Computed values

compound & system & functional & remark & result \\
\hline
clean ruthenium (10-10) surface & reaction Hf(NMe2)4 → C8H23HfN4* + H* (by C-H scission; Hf(NMe2)4 = tetrakis(dimethylamido)hafnium), 0.92 nm² cell & r2SCAN+rVV10 & this method missed its lab check on barriers; crowded by its periodic images; its electronic state is in doubt; r2SCAN+rVV10's magnetism here may be an artefact & activation barrier (from the adsorbed state) 0.29 eV; transition-state energy (relative to the separated reactants) -4.35 eV \\
α-cristobalite SiO2(101) with a surface OCH3 density of 4.9 nm⁻² & reaction OMe* + MoOCl4 → Cl* + MoOCl3(OMe), 1.63 nm² cell, gas at 10 Pa & transition-state theory on ωB97M-V//r2SCAN+rVV10 & r2SCAN+rVV10 missed its lab check on sticking probabilities & log10 of the net rate per site in s⁻¹, ignoring competing reactions (150 °C) -10.5; log10 of the net rate per site in s⁻¹, ignoring competing reactions (250 °C) -8.8; log10 of the net rate per site in s⁻¹, ignoring competing reactions (350 °C) -7.6; log10 of the net rate per site in s⁻¹, ignoring competing reactions (450 °C) -6.8 \\
bare TiN(100) slab & reaction [CH3O3S]* + Mo(CO)6 → [CH3O3S]Mo(CO)5* + CO at a full inhibitor layer of methanesulfonic acid (bound by MeSO3H → CH3SO3* + ½ H2; 5.6 per nm²), 1.78 nm² cell & r2SCAN+rVV10 & - & reacting Mo-O distance at the transition state 3.26 Å; reacting Mo-C distance at the transition state 3.24 Å \\
amorphous HfO2 with 6.7 OH per nm², carrying the product of O-H* + Ru(dmpd)2 → O-Ru(dmpd)* + Hdmpd & reaction Ru(dmpd)* + H2 → RuH(dmpd)* + H* (with that H on an atom that held the fragment), 1.19 nm² cell & rev-vdW-DF2//r2SCAN+rVV10 & not checked against measurements; one patch of a glass that a learned potential made; the precursor's own reaction is doubtful; the product is barely a minimum & reaction energy (from the separated reactants to the adsorbed products) 0.60 eV \\